{"formula": "hexagonal MoP", "sg": "P-6m2", "case": "Cd solute, chemical potentials bounded by the elemental phases or spontaneous vacancy formation, competing compounds not considered", "xc": "PBEsol on r2SCAN geometries", "remark": "not checked against measurements", "equilibrium activation energy for diffusion by the interstitial mechanism, relative to its most stable site (Mo-rich limit) [eV]": 6.63, "equilibrium activation energy for diffusion by the interstitial mechanism, relative to its most stable site (P-rich limit) [eV]": 6.78}
{"formula": "cubic TiC", "sg": "Fm-3m", "case": "Rh solute, chemical potentials bounded by the elemental phases or spontaneous vacancy formation, competing compounds not considered", "xc": "PBEsol on r2SCAN geometries", "remark": "not checked against measurements", "equilibrium activation energy for diffusion by the interstitial mechanism, relative to its most stable site (Ti-rich limit) [eV]": 6.10, "equilibrium activation energy for diffusion by the interstitial mechanism, relative to its most stable site (C-rich limit) [eV]": 6.77}
{"formula": "hexagonal TiB2", "sg": "P6/mmm", "case": "Cd solute, chemical potentials bounded by the elemental phases or spontaneous vacancy formation, competing compounds not considered", "xc": "PBEsol on r2SCAN geometries", "remark": "not checked against measurements; may not be converged with the cell's size; this route is in doubt", "equilibrium activation energy for diffusion by the interstitial mechanism, relative to its most stable site (Ti-rich limit) [eV]": 9.04, "equilibrium activation energy for diffusion by the interstitial mechanism, relative to its most stable site (B-rich limit) [eV]": 12.02}
{"formula": "trigonal Nb2N", "sg": "P-31m", "case": "Sb solute, chemical potentials bounded by the elemental phases or spontaneous vacancy formation, competing compounds not considered", "xc": "PBEsol on r2SCAN geometries", "remark": "not checked against measurements; a lower, disordered structure isn't counted; this route is in doubt", "equilibrium activation energy for diffusion by the interstitial mechanism, relative to its most stable site (Nb-rich limit) [eV]": 5.09, "equilibrium activation energy for diffusion by the interstitial mechanism, relative to its most stable site (N-rich limit) [eV]": 6.70}
{"formula": "orthorhombic TiSi2", "sg": "Fddd", "case": "Re solute, chemical potentials bounded by the elemental phases or spontaneous vacancy formation, competing compounds not considered", "xc": "optB86b-vdW on r2SCAN geometries", "remark": "not checked against measurements", "equilibrium activation energy for diffusion by the interstitial mechanism, relative to its most stable site (Ti-rich limit) [eV]": 3.26, "equilibrium activation energy for diffusion by the interstitial mechanism, relative to its most stable site (Si-rich limit) [eV]": 4.91}
{"formula": "orthorhombic TiSi", "sg": "Pnma", "case": "Mg solute, chemical potentials bounded by the elemental phases or spontaneous vacancy formation, competing compounds not considered", "xc": "optB86b-vdW on r2SCAN geometries", "remark": "not checked against measurements", "equilibrium activation energy for diffusion by the interstitial mechanism, relative to its most stable site (Ti-rich limit) [eV]": 5.96, "equilibrium activation energy for diffusion by the interstitial mechanism, relative to its most stable site (Si-rich limit) [eV]": 6.26}
{"formula": "orthorhombic IrSi", "sg": "Pnma", "case": "Ti solute, chemical potentials bounded by the elemental phases or spontaneous vacancy formation, competing compounds not considered", "xc": "r2SCAN meta-GGA", "remark": "not checked against measurements", "equilibrium activation energy for diffusion by the interstitial mechanism, relative to its most stable site (Ir-rich limit) [eV]": 3.38, "equilibrium activation energy for diffusion by the interstitial mechanism, relative to its most stable site (Si-rich limit) [eV]": 3.78}
{"formula": "hexagonal VN", "sg": "P-6m2", "case": "Ta solute, chemical potentials bounded by the elemental phases or spontaneous vacancy formation, competing compounds not considered", "xc": "optB86b-vdW on r2SCAN geometries", "remark": "not checked against measurements; this route is in doubt", "equilibrium activation energy for diffusion by the interstitial mechanism, relative to its most stable site (V-rich limit) [eV]": 12.42, "equilibrium activation energy for diffusion by the interstitial mechanism, relative to its most stable site (N-rich limit) [eV]": 15.15}
{"formula": "cubic NiSi2", "sg": "Fm-3m", "case": "Fe solute, chemical potentials bounded by the elemental phases or spontaneous vacancy formation, competing compounds not considered", "xc": "PBEsol on r2SCAN geometries", "remark": "not checked against measurements", "equilibrium activation energy for diffusion by the interstitial mechanism, relative to its most stable site (Ni-rich limit) [eV]": 4.34, "equilibrium activation energy for diffusion by the interstitial mechanism, relative to its most stable site (Si-rich limit) [eV]": 5.69}
{"formula": "hexagonal ZrB2", "sg": "P6/mmm", "case": "Zn solute, chemical potentials bounded by the elemental phases or spontaneous vacancy formation, competing compounds not considered", "xc": "r2SCAN meta-GGA", "remark": "not checked against measurements; may not be converged with the cell's size; this route is in doubt", "equilibrium activation energy for diffusion by the interstitial mechanism, relative to its most stable site (Zr-rich limit) [eV]": 9.76, "equilibrium activation energy for diffusion by the interstitial mechanism, relative to its most stable site (B-rich limit) [eV]": 9.49}
{"formula": "cubic ZrN", "sg": "Fm-3m", "case": "Mg solute, chemical potentials bounded by the elemental phases or spontaneous vacancy formation, competing compounds not considered", "xc": "optB86b-vdW on r2SCAN geometries", "remark": "not checked against measurements", "equilibrium activation energy for diffusion by the interstitial mechanism, relative to its most stable site (Zr-rich limit) [eV]": 9.22, "equilibrium activation energy for diffusion by the interstitial mechanism, relative to its most stable site (N-rich limit) [eV]": 12.04}
{"formula": "tetragonal Ta4N5", "sg": "I4/m", "case": "Ga solute, chemical potentials bounded by the elemental phases or spontaneous vacancy formation, competing compounds not considered", "xc": "optB86b-vdW on r2SCAN geometries", "remark": "not checked against measurements; this route is in doubt", "equilibrium activation energy for diffusion by the interstitial mechanism, relative to its most stable site (Ta-rich limit) [eV]": 4.43, "equilibrium activation energy for diffusion by the interstitial mechanism, relative to its most stable site (N-rich limit) [eV]": 6.22}